the aqueous conversion of [Ru(C2H5O7P2)(OH)(H2O)3]⁻ (octahedral, doublet, ligand bound by 2 phosphoryl O, protonated at alcohol O and phosphoryl O) to [Ru(C2H6O7P2)(OH)2(H2O)2]⁻ (octahedral, doublet, ligand bound by 2 phosphoryl O, protonated at alcohol O and phosphoryl O ×2) (balanced by liquid water; ligand, in any protonation state: 1-hydroxyethane-1,1-diphosphonate) was studied in LC-ωPBE-D3(BJ)/SMD//B3LYP-D4 with no outer waters (remark: not checked against measurements), where its change in standard Gibbs free energy at 25 °C equals 0.3 kJ mol⁻¹.

the aqueous conversion of [Pb(HPO4)(H2O)3] (distorted pyramidal, with the ion at the apex, singlet, ligand bound by 1 phosphoryl O, protonated at phosphoryl O) to [Pb(HPO4)(H2O)4] (square pyramidal, singlet, ligand bound by 1 phosphoryl O, protonated at phosphoryl O) (balanced by liquid water; ligand, in any protonation state: phosphate) was studied in r²SCAN-D4/SMD//B3LYP-D4 with no outer waters (remark: not checked against measurements), where its change in standard Gibbs free energy at 25 °C equals 9.4 kJ mol⁻¹.

the aqueous conversion of [MoO2(H3SiO4)2(OH)]⁻ (trigonal bipyramidal, singlet, ligand bound by 2 O, protonated at O ×6) to [MoO2(H2SiO4)(H3SiO4)]⁻ (trigonal bipyramidal, singlet, ligand bound by 3 O, protonated at O ×5) (balanced by liquid water; ligand, in any protonation state: silicate) was studied in PBE0-D3(BJ)/SMD//B3LYP-D4 with no outer waters (remark: not checked against measurements), where its change in standard Gibbs free energy at 25 °C equals -7.3 kJ mol⁻¹.

Within ωB97M-V/SMD//B3LYP-D4 with no outer waters, the aqueous conversion of [CrF3(OH)2(H2O)]²⁻ (octahedral, quartet) to [CrF3(OH)2]²⁻ (square pyramidal, quartet) (H₂O(l) used to balance the equation) (remark: not checked against measurements) is found to have a change in standard Gibbs free energy at 25 °C of 19.0 kJ mol⁻¹.

the aqueous conversion of [TaCl2(OH)4]⁻ (octahedral, singlet) to [TaOCl2(OH)2]⁻ (square pyramidal, singlet) (H₂O(l) used to balance the equation) was studied in r²SCAN-D4/SMD//B3LYP-D4 with no outer waters (remark: not checked against measurements), where its change in standard Gibbs free energy at 25 °C equals 16.9 kJ mol⁻¹.

Within PBE0-D3(BJ)/SMD//B3LYP-D4 with no outer waters, the aqueous conversion of [Ni(C6H5O2)(H2O)4]⁺ (octahedral, triplet, ligand bound by 1 phenolic O and 1 phenolic OH, protonated at coordinated phenolic O) to [Ni(C6H5O2)(H2O)5]⁺ (octahedral, triplet, ligand bound by 1 phenolic O, protonated at phenolic O) (balanced by liquid water; ligand, in any protonation state: catecholate) (remark: not checked against measurements) is found to have a change in standard Gibbs free energy at 25 °C of 15.3 kJ mol⁻¹.

Within ωB97M-V/SMD//B3LYP-D4 with no outer waters, the aqueous conversion of [Co(C2H7NO)(OH)(H2O)3]⁺ (octahedral, quartet, ligand bound by 1 alcohol OH and 1 amine N, protonated at coordinated alcohol O) to [Co(C2H7NO)(OH)(H2O)4]⁺ (octahedral, quartet, ligand bound by 1 amine N, protonated at alcohol O) (balanced by liquid water; ligand, in any protonation state: ethanolamine) (remark: not checked against measurements) is found to have a change in standard Gibbs free energy at 25 °C of 9.4 kJ mol⁻¹.

the aqueous conversion of [Zn(C4H4O4)(H2O)5] (octahedral, singlet, ligand bound by 1 carboxyl O) to [Zn(C4H4O4)(H2O)4] (octahedral, singlet, ligand bound by 2 carboxyl O) (balanced by liquid water; ligand, in any protonation state: succinate) was studied in ωB97M-V/SMD//B3LYP-D4 with 12 explicit outer waters and a learned potential's vibrations (remark: not checked against measurements; unsure by about 10 kJ/mol), where its change in standard Gibbs free energy at 25 °C equals 20.0 kJ mol⁻¹.